First-principles data

We ran PBEsol on r2SCAN+rVV10 geometries on an unsupported (011) nanosheet comprising 8 cationic layers of orthorhombic Pca21-Hf0.5Zr0.5O2 (polar c axis, layer-by-layer Hf/Zr ordering, 3 adsorbed HCl per face per 37 Å² surface unit cell) (remark: not checked against measurements; includes the effect of the field from its faces' net charge; the bare film is only metastable; it may have no barrier to the lower form; only metastable) and found that its total-energy change on adsorption per HCl added to the pristine slab (negative if stabilizing) is -1.393 eV.